Calculated properties

Compound, Symmetry, Case, Method, Remark, Result, lab value
Sc5Si3, I4/mcm, "(101) surface, 11.9 Å film", HSE, -, computed band gap 0.0 eV, "bulk Sc5Si3 (P63/mcm): band gap 0 eV (metallic, no gap)"
(001)-oriented orthorhombic KMnO₄ surface, Pnma, film thickness 11.1 Å, GGA-PBEsol, -, electron affinity 5.6 eV, -
orthorhombic K₂HfHF₅, Amm2, -, GW (G₀W₀@HSE06), -, computed band gap 8.9 eV, -
(100)-oriented orthorhombic CsRbTlSb surface, Imm2, film thickness 9.2 Å, HISS, -, electron affinity 1.6 eV, -
(100)-oriented orthorhombic CaAg₂GeS₄ surface, I222, film thickness 16.9 Å, PBEsol+D3(BJ), -, electron affinity 4.7 eV, -
Y3ScO6, R-3, "Al substituting for Sc (site 1 of 2), 1 in 4", r²SCAN, -, substitution energy 1.5 eV, -
cubic ordered Ba₀.₅Sr₀.₂₅Ca₀.₂₅, F4̄3m, -, r²SCAN, -, energy of formation 0.0 eV per atom, -
Pb7Sn2, P-31m, -, vdW-DF-cx, doubtful: it includes the strain energy of another functional's geometry, energy of formation 0.0 eV per atom, -
La2Rh2Zn, C2/c, "(001) surface, 11.5 Å film", r2SCAN+D3(BJ), -, surface energy 1.6 J/m², -
LaTi₂Ga₄, -, "(100) slab, ~14 Å thick, indexed on the ordered crystal's axes, outermost Ga replaced by Zn", GGA-PBEsol, -, density of states within about 0.2 eV of the Fermi level 1.171 states/eV per atom, -
chalcopyrite CuBSe2, I-42d, -, HSE, -, volume 17 Å³ per atom, -
Zr2WTiTe8, C2/m, -, PBEsol+DMFT, -, computed band gap 0.0 eV, -
monoclinic ordered In₀.₂Ga₀.₈As₀.₈Sb₀.₂, Cm, -, PET-OMat-S (machine-learned potential), -, bulk modulus 53 GPa, -
B2 CoAl, -, "Hf_Al, 1 out of 16", r²SCAN, -, density of states within about 0.4 eV of the Fermi level 0.512 states/eV per atom, -
TaNbMo2S8, Pmm2, "neutral Ta-on-Mo antisite (site 2 of 2), 24-atom cell", HSE12, -, density of states within about 0.4 eV of the Fermi level 0.341 states/eV per atom, -
(110)-oriented tetragonal Rh₅CoAl₄ surface, P4/mmm, film thickness 6.3 Å, vdW-DF, doubtful: it includes the strain energy of another functional's geometry, surface energy 1.8 J/m², -
monoclinic ordered Mg₀.₂Cd₀.₈S₀.₆Te₀.₄, Cm, -, revM06, -, computed band gap 2.2 eV, -
Hf6CrSn2, P-62m, -, r²SCAN, -, density of states within about 0.4 eV of the Fermi level 0.802 states/eV per atom, -
Zn31CdS20Te12, P3m1, -, r2SCANh, -, computed widest gap near the Fermi level 1.210 eV; computed gap between filled and empty levels 1.210 eV, -
Ga5N2PAs2, R3m, -, PET-OMat-S (machine-learned potential), -, volume 18 Å³ per atom, -
orthorhombic K₂As₃, Fmmm, "Ba_K (8-fold site), 1 out of 12", r2SCAN+D3(BJ), -, substitution energy -0.7 eV, -
monoclinic MnAu₃Al₂, C2/m, "Re_Mn, 1 out of 6", r²SCAN, not the ground state, density of states within about 0.4 eV of the Fermi level 0.287 states/eV per atom; spin polarisation near the Fermi level 1.66 %; net spin moment of the cell 21.17 μB; largest spin moment on one atom 4.082 μB, -
cubic PdTl₂Cl₆, Fm3̄m, -, GGA-PBEsol, -, mean electron mass 0.56 electron masses, -
trigonal Mg₂Pd₄In₃, P3̄m1, -, r2SCAN+SOC, -, density of states within about 0.4 eV of the Fermi level 0.355 states/eV per atom, -